Computed values

Formula, Space group, Case, Functional, Remark, Result
orthorhombic LaFeSe₃, "Pnma, orthorhombic", -, MS-B86bl, -, calculated band gap 0.00 eV
tetragonal Sc₂MnNi, "P4/mmm, tetragonal", -, revTPSS, -, magnetic moment per atom 0.75 μB per atom
cubic Lu₃GaO, "Pm3̄m, cubic", -, MACE-MPA-0 (machine-learned potential), -, atomic volume 19.8 Å³/atom
rhodplumsite (Rh₃Pb₂S₂), -, "biaxial ε∥ = -0.8%, (0001) plane", r²SCAN, -, "density of states within about 0.2 eV of the Fermi energy 0.500 states/eV per atom; ΔE vs. the undeformed cell 1.301 meV per atom; average in-plane normal stress (+ tensile, − compressive) -1.570 GPa"
Al2CrTeO8, Cmmm, -, r²SCAN, -, density 5.204 g/cm^3; mean distance to the closest neighbouring atom 1.896 Å; a-axis length 6.175 Å; unit cell dimension b 6.359 Å; length of lattice vector c 5.875 Å; mean Al-site bond distance (CN = 6) 1.906 Å
Nb3TeI7, P3m1, -, SevenNet-l3i5+D3(BJ) (machine-learned potential), -, ΔHf -0.80 eV per atom
CaGa4O7, C2/c, +2.4% uniaxial strain along [100], HSE06, -, calculated minimum vertical band gap 4.460 eV
Ba2UMnO6, Fm-3m, -, MACE-MPA-0 (machine-learned potential), -, G_VRH 41.73 GPa; Young's modulus (Voigt–Reuss–Hill average) 111.6 GPa; νH 0.338; longitudinal wave speed cL in a polycrystal 4.933 km s⁻¹; transverse acoustic velocity vT in polycrystalline form 2.443 km s⁻¹; θD from elastic constants 325.6 K
cubic Cu₆SnO₈, "Fm3̄m, cubic", at a pressure of 6 GPa, MGGAC, -, density of states within about 0.4 eV of the Fermi energy 0.423 states/eV per atom
monoclinic CoAg₄Cu₃, "Pm, monoclinic", -, HSE06, -, calculated band gap 0.00 eV
orthorhombic Ru₃Ni, "Pmm2, orthorhombic", "biaxial ε∥ = -1.5%, (001) plane", rev-vdW-DF2, -, atomic volume 12.8 Å³/atom
hexagonal Ti₄GaSn, "P6̄m2, hexagonal", -, vdW-DF3-opt1, -, density of states within about 0.2 eV of the Fermi energy 1.021 states/eV per atom
RbNa2P, R3m, -, r²SCAN, -, ΔHf -0.38 eV per atom
C14 ZrMn₂, "P6₃/mmc, hexagonal", ferromagnetic order, LDA, -, density of states within about 0.4 eV of the Fermi energy 1.259 states/eV per atom; spin polarization near EF 11.33 %; largest local spin magnetic moment μ_spin 0.939 μ_B
U2PtC2, I4/mmm, -, MACE-MPA-0 (machine-learned potential), -, ΔHf -0.38 eV per atom
trigonal PdRu₆Sn₄, "P3m1, trigonal", at a pressure of 9 GPa, r²SCAN, -, magnetic moment per atom 0.31 μB per atom
orthorhombic CoAl₂SO₈, "Cmmm, orthorhombic", "biaxially strained by +1.6% in the (001) plane, cell otherwise fixed", r²SCAN, -, calculated band gap 0.19 eV
tetragonal Ta₂Au₃, "I4/mmm, tetragonal", -, PET-MAD-S 1.6 (machine-learned potential), -, lowest Γ-point phonon frequency excluding acoustic modes (imaginary reported as negative) 54.45 1/cm
orthorhombic CH₄N₂Se, "Pmc2₁, orthorhombic", +5.4% shear deformation between [100] and [001], HISS, -, calculated band gap 4.48 eV
Mg2SiGeP2As2, P1, P1 order with 58% unlike pairs, HSE06, -, total energy with respect to the C2 configuration with 67% unlike-atom pairs -0.375 meV per atom
BaSrCa2As2O, I4mm, -, PBEsol, -, elastic constant C33 88.17 GPa; elastic constant C44 28.21 GPa; νH 0.222; longitudinal wave speed cL in a polycrystal 4.755 km s⁻¹; transverse acoustic velocity vT in polycrystalline form 2.842 km s⁻¹; θD from elastic constants 319.6 K
Ba2Pt2Pd2P3, I-4m2, -, PET-MAD-S 1.6 (machine-learned potential), without LO-TO splitting, maximum zone-center phonon frequency (no LO-TO splitting) 303 1/cm
tetragonal CoRh, "P4/nmm, tetragonal", -, LDA, -, ΔHf 0.07 eV per atom
Yb3InC, Pm-3m, -1.5% uniaxial strain along [111], r²SCAN, doubtful: two programs disagree under PBEsol, a-axis length 4.967 Å; mean distance to the closest neighbouring atom 2.685 Å; min. Yb–1NN distance 2.484 Å; maximum distance from Yb to its first-shell neighbors 2.484 Å